DFT results

[DFT-r2SCAN] SnGeSi4 [No. 156]: lowest optical phonon at the zone centre (negative if imaginary) = 63.63 cm⁻¹, mean lattice thermal conductivity at 300 K = 49.13 W/(m K), lattice thermal conductivity across the c axis at 300 K = 56.32 W/(m K), lattice thermal conductivity along the c axis at 300 K = 34.77 W/(m K), mean lattice thermal conductivity at 300 K with a single isotope of each element = 59.40 W/(m K)
[DFT-HSE06] AgCuAlTe3 [No. 1]: computed band gap = 0.00 eV
[DFT-PBEsol] dimolybdenum nitride [No. 166]: phonon-limited resistivity at 300 K = 29.0 μΩ cm
[DFT-r2SCAN] Cd2GeSiAs3P [No. 1]: volume = 23.9 Å³/atom
[HSEsol] Ta2Ti3Mn [No. 166]: density of states within about 0.2 eV of the Fermi level = 0.610 states/eV per atom
[DFT-PBEsol] CaSb2SnO6 [No. 146], shear strain of +1.5% between the [1-100] and [0001] directions: static permittivity = 10.4
[DFT-PBEsol] ordered Sn0.5Ge0.5S2 [No. 7]: hole mass (harmonic mean over directions) = 0.699 m_e, shear modulus (Hill average) = 11.55 GPa, Young's modulus (Hill average) = 28.18 GPa, highest zone-centre vibration of the computed cell = 402.0 cm⁻¹, energy of mixing from SnS2 and GeS2 in the Pna21 structure = -5.051 meV/atom, Poisson's ratio (Hill average) = 0.220
[DD-r2SCANH] K2Ga2GeO6 [No. 12], 9 GPa: computed band gap = 7.46 eV
[DFT-r2SCAN] MgAu2GeS2Se2 [No. 5]: density = 5.970 g/cm³, mean distance to the nearest neighbour = 2.349 Å, lattice constant a = 11.59 Å, lattice constant b = 6.387 Å, lattice constant c = 6.439 Å, β of the conventional cell = 123.7 °
[DFT-PBEsol] Cu2MnZrSe4 [No. 38], at the lattice parameters of Cu2MnZrS4: net moment = 0.00 μB/atom
[SevenNet-l3i5 (machine-learned potential)] LiTi2Ir3 [No. 123]: energy of formation = -0.80 eV/atom
[r2SCAN+rVV10] Hg3In3As2PSe3 [Cm] (remark: doubtful: it includes the strain energy of another functional's geometry): energy of formation = -0.31 eV/atom
[HISS] Rh2ZnAl [Fm-3m]: lowest optical phonon at the zone centre (negative if imaginary) = 220.2 cm⁻¹
[DFT-HSE06] La3As2S [No. 164]: density of states within about 0.2 eV of the Fermi level = 0.268 states/eV per atom, shear modulus (Hill average) = 44.90 GPa, Young's modulus (Hill average) = 112.0 GPa, elastic constant C11 = 131.8 GPa, elastic constant C12 = 39.39 GPa, elastic constant C13 = 52.48 GPa
[DFT-PBEsol] Nb2BC [Amm2], on the lattice of V2BC: computed band gap = 0.00 eV
[optPBE-vdW] Sr2CN2F2 [P-3m1], -1% uniaxial strain along [1-100]: volume = 17.2 Å³/atom